Computed values

Within r2SCAN, intermetallic CaRuGa$_{5}$ in P4/mmm, #123 is found to have a permittivity at 633 nm (ε1) of -3.7 and a permittivity at 633 nm (ε2) of 26.

Within r2SCAN, the magnesium iridium boride MgIr$_{3}$B$_{2}$ in P6/mmm, #191 is found to have a permittivity at 633 nm (ε1) of 11 and a permittivity at 633 nm (ε2) of 12.

Within r2SCAN, the barium ruthenium gallium carbide BaRu$_{2}$Ga$_{2}$C in P4/mmm, #123 is found to have a permittivity at 633 nm (ε1) of 1.3 and a permittivity at 633 nm (ε2) of 17.

Within r2SCAN, the hafnium titanium silver nitride Hf$_{2}$TiAgN in P4/mmm, #123 is found to have a permittivity at 633 nm (ε1) of 4.0 and a permittivity at 633 nm (ε2) of 19.

Within r2SCAN+rVV10, the calcium lanthanum bismuth nitride CaLa$_{2}$BiN in P4/mmm, #123 is found to have a permittivity at 633 nm (ε1) of 0.88 and a permittivity at 633 nm (ε2) of 2.4.

Within r2SCAN, CaYIn in P63/mmc is found to have a permittivity at 633 nm (ε1) of -8.2 and a permittivity at 633 nm (ε2) of 19.

HoBe13 in Fm-3c was studied in r2SCAN, where its permittivity at 633 nm (ε1) equals 3.7 and its permittivity at 633 nm (ε2) equals 17.

intermetallic CaPdGa$_{5}$ in P4/mmm, #123 was studied in r2SCAN, where its permittivity at 633 nm (ε1) equals -15 and its permittivity at 633 nm (ε2) equals 29.

intermetallic Ba$_{2}$PdGa$_{3}$Al$_{4}$ in P$\bar{4}$m2, #115 was studied in r2SCAN, where its permittivity at 633 nm (ε1) equals 2.6 and its permittivity at 633 nm (ε2) equals 28.

Within r2SCAN, intermetallic ZrPd$_{5}$Pt$_{6}$ in Immm, #71 is found to have a permittivity at 633 nm (ε1) of -11 and a permittivity at 633 nm (ε2) of 22.

Zr4RhIr in I422 was studied in r2SCAN, where its permittivity at 633 nm (ε1) equals 2.8 and its permittivity at 633 nm (ε2) equals 25.

Within r2SCAN, intermetallic Zn$_{2}$Ga$_{5}$ in C2/c, #15 is found to have a permittivity at 633 nm (ε1) of -34 and a permittivity at 633 nm (ε2) of 28.

Within r2SCAN, TiTaSn in I4/mmm is found to have a permittivity at 633 nm (ε1) of 0.99 and a permittivity at 633 nm (ε2) of 17.

Within r2SCAN, intermetallic ScRh$_{2}$Zn in P4/mmm, #123 is found to have a permittivity at 633 nm (ε1) of 3.5 and a permittivity at 633 nm (ε2) of 18.

Within r2SCAN, intermetallic V$_{4}$W$_{4}$Mo$_{5}$ in C2/m, #12 is found to have a permittivity at 633 nm (ε1) of -2.0 and a permittivity at 633 nm (ε2) of 27.

intermetallic ScMgZn$_{11}$ in C2/m, #12 was studied in r2SCAN, where its permittivity at 633 nm (ε1) equals -4.1 and its permittivity at 633 nm (ε2) equals 42.

Within r2SCAN, the lanthanum rhodium boride La$_{2}$RhB$_{10}$ in Pbam, #55 is found to have a permittivity at 633 nm (ε1) of 5.7 and a permittivity at 633 nm (ε2) of 14.

Mg8RuGa2 in C2/m was studied in r2SCAN, where its permittivity at 633 nm (ε1) equals -5.4 and its permittivity at 633 nm (ε2) equals 27.

intermetallic YPd$_{2}$Al$_{9}$ in I4$_{1}$/amd, #141 was studied in r2SCAN, where its permittivity at 633 nm (ε1) equals -14 and its permittivity at 633 nm (ε2) equals 28.

intermetallic NbCoPt$_{2}$ in P4/mmm, #123 was studied in r2SCAN, where its permittivity at 633 nm (ε1) equals 9.0 and its permittivity at 633 nm (ε2) equals 34.

intermetallic VMo$_{4}$Al in C2/m, #12 was studied in r2SCAN, where its permittivity at 633 nm (ε1) equals 2.8 and its permittivity at 633 nm (ε2) equals 33.

Within r2SCAN, Mg8Ni2Ir in C2/m is found to have a permittivity at 633 nm (ε1) of -6.1 and a permittivity at 633 nm (ε2) of 18.

TaAu3 in P4/mmm was studied in r2SCAN, where its permittivity at 633 nm (ε1) equals -9.2 and its permittivity at 633 nm (ε2) equals 16.

Within r2SCAN, Hg2CuTi-type AlNiMn$_{2}$ is found to have a permittivity at 633 nm (ε1) of 5.3 and a permittivity at 633 nm (ε2) of 14.

intermetallic CaPdZn$_{2}$ in Pnma, #62 was studied in r2SCAN, where its permittivity at 633 nm (ε1) equals -9.1 and its permittivity at 633 nm (ε2) equals 14.

Y5Cu2Au3Al15 in I4mm was studied in r2SCAN, where its permittivity at 633 nm (ε1) equals -0.89 and its permittivity at 633 nm (ε2) equals 27.

intermetallic SrRhAuGa$_{2}$ in P4/nmm, #129 was studied in r2SCAN, where its permittivity at 633 nm (ε1) equals -9.4 and its permittivity at 633 nm (ε2) equals 22.

intermetallic MgZr$_{4}$Pd$_{5}$ in P4/mmm, #123 was studied in r2SCAN, where its permittivity at 633 nm (ε1) equals -8.0 and its permittivity at 633 nm (ε2) equals 8.4.

Within r2SCAN, YNi2Al5 in I4/mmm is found to have a permittivity at 633 nm (ε1) of 0.91 and a permittivity at 633 nm (ε2) of 17.

intermetallic AgZn$_{2}$Al in R$\bar{3}$m, #166 was studied in r2SCAN, where its permittivity at 633 nm (ε1) equals -31 and its permittivity at 633 nm (ε2) equals 27.

Within r2SCAN, intermetallic Pd$_{5}$AuAl$_{6}$ in Cmmm, #65 is found to have a permittivity at 633 nm (ε1) of -4.3 and a permittivity at 633 nm (ε2) of 2.8.

Ni9Si4B2 in I-42m was studied in r2SCAN, where its permittivity at 633 nm (ε1) equals 1.3 and its permittivity at 633 nm (ε2) equals 20.